DFT results

When LiMn(SO4)(OH) [P21/c] is calculated with r2SCAN+U, the average Bader volume of Li is 3.2 Å³, the average Bader volume of Mn is 10.4 Å³, the average Bader volume of H is 1.9 Å³, the average Bader volume of S is 3.4 Å³ and the average Bader volume of O is 15.3 Å³. We ran r²SCAN on V3InC [Cmcm] and found that its average Bader volume of V is 11.3 Å³, its average Bader volume of In is 23.1 Å³ and its average Bader volume of C is 11.4 Å³. When NaAg2RhF6 [R-3] is calculated with r²SCAN, the average Bader volume of Na is 7.5 Å³, the average Bader volume of Ag is 19.2 Å³, the average Bader volume of Rh is 11.5 Å³ and the average Bader volume of F is 12.8 Å³. When FeCo6Pt [C2/m] is calculated with r²SCAN, the average Bader volume of Fe is 10.8 Å³, the average Bader volume of Co is 10.8 Å³ and the average Bader volume of Pt is 17.2 Å³. When VRhGa2 [Fm-3m] is calculated with r²SCAN, the average Bader volume of V is 11.0 Å³, the average Bader volume of Rh is 18.4 Å³ and the average Bader volume of Ga is 13.3 Å³. When BaHf3N4 [P63/mmc] is calculated with r²SCAN, the average Bader volume of Ba is 21.1 Å³, the average Bader volume of Hf is 11.1 Å³ and the average Bader volume of N is 13.3 Å³. We ran r²SCAN on Nb4MoSi3 [I4/mcm] and found that its average Bader volume of Nb is 14.6 Å³, its average Bader volume of Mo is 15.7 Å³ and its average Bader volume of Si is 16.9 Å³. We ran r²SCAN on Cr2IrPt [Pmm2] and found that its average Bader volume of Cr is 9.8 Å³, its average Bader volume of Ir is 18.2 Å³ and its average Bader volume of Pt is 18.1 Å³. When V6GaP [Pm-3] is calculated with r²SCAN, the average Bader volume of V is 11.4 Å³, the average Bader volume of Ga is 16.5 Å³ and the average Bader volume of P is 17.5 Å³. When Ca2RhIr2 [Immm] is calculated with r²SCAN, the average Bader volume of Ca is 13.6 Å³, the average Bader volume of Rh is 24.1 Å³ and the average Bader volume of Ir is 25.8 Å³. When C12H12ClNO2S3 [P-1] is calculated with r2SCAN+rVV10, the average Bader volume of C is 10.2 Å³, the average Bader volume of H is 6.0 Å³, the average Bader volume of O is 17.7 Å³, the average Bader volume of N is 13.7 Å³, the average Bader volume of S is 23.9 Å³ and the average Bader volume of Cl is 31.4 Å³. We ran r²SCAN on MgPdSn2 [P21/m] and found that its average Bader volume of Mg is 7.9 Å³, its average Bader volume of Pd is 25.5 Å³ and its average Bader volume of Sn is 26.4 Å³. We ran r²SCAN on Ca3Ag [Cmcm] and found that its average Bader volume of Ca is 23.7 Å³ and its average Bader volume of Ag is 66.2 Å³. When AgNbO3 [R-3] is calculated with r²SCAN, the average Bader volume of Ag is 17.9 Å³, the average Bader volume of Nb is 9.4 Å³ and the average Bader volume of O is 13.4 Å³. We ran r2SCAN+U on CuNpF6 [P-1] and found that its average Bader volume of Cu is 8.8 Å³, its average Bader volume of Np is 16.8 Å³ and its average Bader volume of F is 15.5 Å³. When ZnF6 [P-1] is calculated with r2SCAN+rVV10, the average Bader volume of Zn is 9.1 Å³ and the average Bader volume of F is 13.1 Å³.